At the GGA-PBEsol level, AcLu3O6 (space group Cm) shows a volume of 13.9 Å³ per atom. According to r²SCAN, trigonal Li2SiF6 (space group P-31m, #162) has a volume of 9.0 Å³ per atom.